First-principles data

1. YZnAsS (R-3m, #166): r2SCAN modulus of the sulfur nuclear quadrupole coupling e²Qq/h 0.214 MHz, highest NQR transition frequency for S 0.107 MHz
2. C<sub>8</sub>H<sub>3</sub>BrO<sub>4</sub>Zn (P2<sub>1</sub>/c, #14): r2SCAN+rVV10 modulus of the bromine nuclear quadrupole coupling e²Qq/h 570 MHz, highest NQR transition frequency for Br 286 MHz
3. Sc<sub>3</sub>AsN (Cmcm, #63): r2SCAN modulus of the nitrogen nuclear quadrupole coupling e²Qq/h 0.685 MHz, highest NQR transition frequency for N 0.602 MHz
4. GdSb2O4I (P4/mmm): r2SCAN modulus of the antimony nuclear quadrupole coupling e²Qq/h 202 MHz, highest NQR transition frequency for Sb 60.7 MHz, EFG V<sub>zz</sub> (O) 8.09 ×10²¹ V/m², (V<sub>xx</sub> − V<sub>yy</sub>)/V<sub>zz</sub> at the O site 0.80, modulus of the oxygen nuclear quadrupole coupling e²Qq/h 5.01 MHz, highest NQR transition frequency for O 1.37 MHz
5. MnCoB<sub>2</sub> (Pmn2<sub>1</sub>, #31): r2SCAN modulus of the cobalt nuclear quadrupole coupling e²Qq/h 30.8 MHz, highest NQR transition frequency for Co 6.45 MHz
6. Sc<sub>4</sub>NIBr<sub>4</sub> (C2/m, #12): r2SCAN+rVV10 modulus of the iodine nuclear quadrupole coupling e²Qq/h 554 MHz, highest NQR transition frequency for I 153 MHz
7. YbBi2O4I (P4/mmm): r2SCAN modulus of the oxygen nuclear quadrupole coupling e²Qq/h 3.63 MHz, highest NQR transition frequency for O 0.997 MHz, EFG V<sub>zz</sub> (I) 15.6 ×10²¹ V/m², (V<sub>xx</sub> − V<sub>yy</sub>)/V<sub>zz</sub> at the I site 0.00, modulus of the iodine nuclear quadrupole coupling e²Qq/h 260 MHz, highest NQR transition frequency for I 78.0 MHz
8. Au<sub>4</sub>ZnAl (C2/c, #15): r2SCAN modulus of the aluminum nuclear quadrupole coupling e²Qq/h 3.05 MHz, highest NQR transition frequency for Al 0.898 MHz
9. Hf<sub>4</sub>ZrPd (P4/mmm, #123): r2SCAN modulus of the palladium nuclear quadrupole coupling e²Qq/h 83.8 MHz, highest NQR transition frequency for Pd 25.2 MHz
10. RbInCr<sub>2</sub>O<sub>8</sub> (C2/m, #12): r2SCAN modulus of the indium nuclear quadrupole coupling e²Qq/h 21.5 MHz, highest NQR transition frequency for In 3.40 MHz, EFG V<sub>zz</sub> (Cr) 1.01 ×10²¹ V/m², (V<sub>xx</sub> − V<sub>yy</sub>)/V<sub>zz</sub> at the Cr site 0.64, modulus of the chromium nuclear quadrupole coupling e²Qq/h 3.65 MHz, highest NQR transition frequency for Cr 1.95 MHz
11. MoFe14Al (Cmmm): r2SCAN modulus of the aluminum nuclear quadrupole coupling e²Qq/h 2.23 MHz, highest NQR transition frequency for Al 0.622 MHz
12. Cs2SrHg2I6 (C2/m): r2SCAN+rVV10 modulus of the strontium nuclear quadrupole coupling e²Qq/h 25.4 MHz, highest NQR transition frequency for Sr 4.13 MHz
13. La<sub>2</sub>MnPt<sub>4</sub>Si<sub>3</sub> (P-4m2, #115): r2SCAN modulus of the manganese nuclear quadrupole coupling e²Qq/h 28.6 MHz, highest NQR transition frequency for Mn 8.55 MHz
14. TlVSbI<sub>6</sub> (P312, #149): r2SCAN+U+rVV10 modulus of the iodine nuclear quadrupole coupling e²Qq/h 556 MHz, highest NQR transition frequency for I 150 MHz
15. HfTi<sub>3</sub>Bi (C2/m, #12): r2SCAN modulus of the bismuth nuclear quadrupole coupling e²Qq/h 89.9 MHz, highest NQR transition frequency for Bi 14.2 MHz
16. Zr3Rh2PdIn2Al (Amm2): r2SCAN modulus of the aluminum nuclear quadrupole coupling e²Qq/h 3.60 MHz, highest NQR transition frequency for Al 1.06 MHz